AlBN2 (Cm), (010) surface, 8.2 Å film / PET-OMat-S (machine-learned potential) / specific surface energy 1.40 J/m2
CsRbH$_{2}$ (11$\bar{2}$0) surface (R$\bar{3}$m, no. 166), 6.4 Å thick film / PBE+D4 (remark: doubtful: it includes the strain energy of another functional's geometry) / specific surface energy 0.32 J/m2
WMoN2 (Pnnm) / PBEsol / computed E$_{g}$ 0.00 eV
cubic BTO (Pm$\bar{3}$m, no. 221) / PBE (remark: doubtful) / hole eff. mass (directional harmonic avg.) 1.200 mₑ
Cr3Ge (Pm-3n), neutral Ge vacancy, 32-atom cell, Cr-rich / PBEsol / defect formation enthalpy ΔH$_{f}$ 2.66 eV
Pb$_{4}$S$_{3}$O, 2D sheet / SCAN (remark: doubtful: it includes the strain energy of another functional's geometry) / enthalpy of mixing from the two-dimensional end members PbO and PbS of the same structure type 118.0 meV per atom
InGaAs$_{2}$ (11$\bar{2}$0) surface (P3m1, no. 156), 8.4 Å thick film / HSE06 / conduction band minimum below the vacuum level 3.75 eV
MnCoAlIn (Imma) / revPBE (remark: doubtful: it includes the strain energy of another functional's geometry) / formation energy per atom 0.04 eV/atom
NiIn2 (Fm-3m), neutral In vacancy, 24-atom cell, Ni-rich / SevenNet-0 (machine-learned potential) / defect formation enthalpy ΔH$_{f}$ 1.14 eV
MgZnO$_{2}$ (11$\bar{2}$0) surface (P3m1, no. 156), 6.6 Å thick film / PBE / conduction band minimum below the vacuum level 3.58 eV
InGa$_{2}$AlO$_{6}$ (R3, no. 146), lead incorporated on the aluminum sublattice (PbAl), sublattice concentration 1/4 / PBEsol / energy of substitution 6.90 eV
KMgSb (100) surface (P4/nmm, no. 129), 4.8 Å thick film / PBE / specific surface energy 0.36 J/m2
fluorite-type PtAl2 (Fm-3m), (111) surface, 3.4 Å film / PBEsol / work function φ 4.25 eV
aluminum oxide, slab model of the (100) surface, about 12 Å thick, with scandium in place of the outermost aluminum / AM05 (remark: doubtful) / computed smallest direct gap 3.601 eV
NbMoS$_{2}$Se$_{2}$ (P3m1, no. 156), neutral missing selenium atom (VSe) (next to 3 Nb), 24-atom supercell, elemental reference states / r2SCAN+D3(BJ) / defect formation enthalpy ΔH$_{f}$ 2.19 eV
HgZnSe$_{2}$ (P6$_{3}$mc, no. 186) / PET-MAD-S 1.6 (machine-learned potential) / formation energy per atom -0.53 eV/atom